PBEsol on HSE06 geometries gives a barium-for-hafnium substitution neighboring lithium at an interstitial site (Ba_Hf–Li_i) in monoclinic hafnia (charge 0, spin 1/2, about C1 symmetry, nucleus: Hf with 7 O at 2.02 to 2.22 Å, 2.17 Å from the atom with the most spin) (remark: this charge is never the stable one) a net spin on the atom (in its Voronoi cell) of -0.004 electrons.